First-principles data

We ran rVV10 on PbTiO3 in P21/m and found that its theoretical energy gap is 2.92 eV. When delta2-MoN is calculated with HSE, the density of states within about 0.2 eV of the Fermi energy is 0.363 states/eV per atom and the mean carrier speed at the Fermi energy is 8.944 10⁵ m/s. When Cd₆S₂Se₃Te in Cm ((001) biaxial strain, ε = -0.8%) is calculated with HSE, the volume is 28.6 Å³/atom. When YPd₆Sb in P4/mmm is calculated with PET-MAD-S 1.6 (machine-learned potential), the ΔHf is -0.65 eV/atom.